Computed values

| Compound | Symmetry | Method | Static permittivity εs in the screened Coulomb potential of a point charge |
|---|---|---|---|
| Nd2GeO4 | C2/m | r2SCAN meta-GGA | 13.7 |